Computed values

| Crystal | Symmetry | System | Theory | Result |
|---|---|---|---|---|
| Ag2ZnAsSeS3 | Cm, No. 8 | ordered Cm structure with 67% unlike-atom pairs | r2SCAN | density of states within about 0.4 eV of the Fermi energy 0.280 states/eV per atom; energy relative to the P1 ordering 13.68 meV/atom |
| Mg4La4BiSb3O2 | Amm2 | - | r2SCAN | density of states within about 0.4 eV of the Fermi energy 0.438 states/eV per atom; Hill shear modulus 41.47 GPa; Young's modulus E in the Hill approximation 103.9 GPa; νH 0.253; longitudinal acoustic velocity (polycrystalline average) 4.463 km s⁻¹; polycrystalline transverse sound velocity 2.567 km s⁻¹ |